{"formula": "hydroxylated monoclinic ZrO2 (-111) surface with a bridging OH density of 4.5 nm⁻²", "case": "reaction O-H* + MoCl5 → O-MoCl4* + HCl at a full inhibitor layer of (dimethylamino)trimethylsilane (bound by SiMe3(NMe2) + H* → SiC3H9* + C2H7N; 3.0 per nm²), 1.33 nm² cell, gas at 10 Pa", "xc": "transition-state theory on optB88-vdW//r2SCAN+rVV10", "remark": "not checked against measurements; from a constrained structure, not a true saddle; with estimated vibrations", "decadic logarithm of the rate coefficient in s⁻¹ for reaction out of the adsorbed state at 400 °C": -6.5}
{"formula": "methylated a-SiO2 slab modeling SiOCH, bearing 2.8 Si-CH3 groups and 1.4 OH groups per nm²", "case": "reaction iPrOH → OiPr* + H* (by O-H scission, opening one of the surface's Si-O bonds; iPrOH = isopropanol), 1.45 nm² cell, gas at 10 Pa", "xc": "transition-state theory on optB88-vdW//r2SCAN+rVV10", "remark": "r2SCAN+rVV10 missed its lab check on sticking probabilities; one patch of a glass that a learned potential made; the slab may have a lower form; with estimated vibrations", "decadic logarithm of the rate coefficient in s⁻¹ for reaction out of the adsorbed state at 250 °C": -2.0}
{"formula": "amorphous Al2O3 with 7.2 OH/nm²", "case": "reaction [C6H5N]H* + MoO2Cl2 → [C6H5N]MoO2Cl* + HCl at a full inhibitor layer of aniline (bound by aniline + OH* → C6H6N* + H2O; 4.5 per nm²), less one molecule per cell,, 1.11 nm² cell, gas at 10 Pa", "xc": "transition-state theory on HSE06-D3(BJ)//r2SCAN+rVV10", "remark": "not checked against measurements; one patch of a glass that a learned potential made; the slab has a lower form; with estimated vibrations", "decadic logarithm of the rate coefficient in s⁻¹ for reaction out of the adsorbed state at 400 °C": 8.5}
{"formula": "Ru(0001) (clean surface)", "case": "reaction Ru(chd)(CO)3 → C9H7O3Ru* + H* (by C-H scission; Ru(chd)(CO)3 = tricarbonyl(1,3-cyclohexadiene)ruthenium), 1.01 nm² cell, gas at 10 Pa", "xc": "transition-state theory on rev-vdW-DF2//r2SCAN+rVV10", "remark": "this method missed its lab check on sticking probabilities; a lower path may exist; with estimated vibrations", "decadic logarithm of the rate coefficient in s⁻¹ for reaction out of the adsorbed state at 250 °C": 2.2}
{"formula": "a-Si3N4 slab terminated by NH2 (4.3 nm⁻²) and NH (4.3 nm⁻²)", "case": "reaction Ru(dmbd)(CO)3 → RuC9H10O3(NH2)* (in which the surface's Si-N bond parts, with what it took from the surface in brackets; Ru(dmbd)(CO)3 = tricarbonyl(2,3-dimethylbutadiene)ruthenium), 1.16 nm² cell, gas at 10 Pa", "xc": "transition-state theory on ωB97M-V//r2SCAN+rVV10", "remark": "r2SCAN+rVV10 missed its lab check on sticking probabilities; its edge-sharing tetrahedra may be unusually reactive; one patch of a glass that a learned potential made; the slab has a lower form; with estimated vibrations", "decadic logarithm of the rate coefficient in s⁻¹ for reaction out of the adsorbed state at 250 °C": -7.7}
{"formula": "Mo(110) (clean surface)", "case": "reaction [C2H5O]* + Mo(PhEt)2 → [C2H5O]Mo(PhEt)* + PhEt (Mo(PhEt)2 = bis(ethylbenzene)molybdenum) at a full inhibitor layer of ethanol (bound by EtOH → C2H5O* + ½ H2; 5.9 per nm²), 1.54 nm² cell, gas at 10 Pa", "xc": "transition-state theory on optB88-vdW//r2SCAN+rVV10", "remark": "not checked against measurements; from a constrained structure, not a true saddle; with estimated vibrations", "decadic logarithm of the rate coefficient in s⁻¹ for reaction out of the adsorbed state at 250 °C": -24.3}
{"formula": "clean TiN(100)", "case": "reaction Ru(EtCp)(dmpd) → Ru(EtCp)* + dmpd* (Ru(EtCp)(dmpd) = (2,4-dimethylpentadienyl)(ethylcyclopentadienyl)ruthenium) at a full inhibitor layer of pyridine (bound by pyridine → C5H4N* + ½ H2; 4.5 per nm²), less one molecule per cell,, 1.78 nm² cell, gas at 10 Pa", "xc": "transition-state theory on optB88-vdW//r2SCAN+rVV10", "remark": "not checked against measurements; a structure isn't fully relaxed; from a constrained structure, not a true saddle; its electronic state is in doubt; with estimated vibrations", "decadic logarithm of the rate coefficient in s⁻¹ for reaction out of the adsorbed state at 250 °C": -55.1}
{"formula": "amorphous HfO2 with 6.7 OH/nm²", "case": "reaction O-H* + HfCpCl3 → O-Hf(C5H5)Cl2* + HCl (HfCpCl3 = trichloro(cyclopentadienyl)hafnium), 1.19 nm² cell, gas at 10 Pa", "xc": "transition-state theory on HSE06-D3(BJ)//r2SCAN+rVV10", "remark": "r2SCAN+rVV10 missed its lab check on sticking probabilities; from a constrained structure, not a true saddle; one patch of a glass that a learned potential made; with estimated vibrations", "decadic logarithm of the rate coefficient in s⁻¹ for reaction out of the adsorbed state at 250 °C": 2.2}
{"formula": "bare W(110)", "case": "reaction WCl5 → WCl5* (between the inhibitors) at a full inhibitor layer of butanethiol (bound by BuSH → C4H9* + S* + ½ H2; 2.7 per nm²), 1.48 nm² cell, gas at 10 Pa", "xc": "transition-state theory on rev-vdW-DF2//r2SCAN+rVV10", "remark": "not checked against measurements; from a constrained structure, not a true saddle; the adsorbed precursor is ionized, so this holds only at about one per cell; the inhibitors move aside, over an unknown barrier; the top may be a constrained point on the way into the layer; with estimated vibrations", "decadic logarithm of the rate coefficient in s⁻¹ for reaction out of the adsorbed state at 400 °C": 9.4}
{"formula": "amorphous MoO3 with 4.1 OH per nm² (a model of molybdenum's native oxide)", "case": "reaction MoO2Cl2 → MoO2Cl* + Cl*, 1.46 nm² cell, gas at 10 Pa", "xc": "transition-state theory on rev-vdW-DF2//r2SCAN+rVV10", "remark": "this method missed its lab check on sticking probabilities; a lower path may exist; from a constrained structure, not a true saddle; one patch of a glass that a learned potential made; with estimated vibrations", "decadic logarithm of the rate coefficient in s⁻¹ for reaction out of the adsorbed state at 250 °C": 9.2}
{"formula": "Cu(111) (clean surface)", "case": "reaction [C6H6N]* + CoCp2 → C5H5* + [C6H6N]Co(C5H5) (CoCp2 = bis(cyclopentadienyl)cobalt) at a full inhibitor layer of aniline (bound by aniline → C6H6N* + ½ H2; 5.4 per nm²), less one molecule per cell,, 1.48 nm² cell, gas at 10 Pa", "xc": "transition-state theory on optB88-vdW//r2SCAN+rVV10", "remark": "not checked against measurements; a lower path may exist; an inhibitor lifts off the surface, over an unknown barrier; from a constrained structure, not a true saddle; with estimated vibrations", "decadic logarithm of the rate coefficient in s⁻¹ for reaction out of the adsorbed state at 250 °C": -29.3}